DFT results

rutile SnO2 (P42/mnm), Al on Sn's site next to Sb on Sn's site, charge +1, spin 1/2, about C1 symmetry, nucleus: Sn with 6 O at 2.06 to 2.10 Å, 4.85 Å from the atom with the most spin / HSE06 (remark: the isotropic part lacks core polarization) / principal ¹¹⁹Sn hyperfine value (smallest in size) 12.7 MHz / principal ¹¹⁹Sn hyperfine value (middle in size) 14.8 MHz / principal ¹¹⁹Sn hyperfine value (largest in size) 14.9 MHz